compound	space group	case	functional	result
monoclinic Ga4Zn7Y3	C2/m, #12	B(i)	r2SCAN	volume that one added B atom takes up 13.2 Å³; change of the cell's net moment with one B atom added 0.00 μB
orthorhombic AlZr2Ge	Amm2, #38	(110) surface plane	r2SCAN	work function 4.26 eV